Calculated properties

tetragonal SrRhGe3 (space group I4mm)
functional: DFT-r2SCAN
C_abs/V of a small sphere in water (400–700 nm): 18 μm²/μm³
C_abs/V of a small sphere in water (700–1350 nm): 4.1 μm²/μm³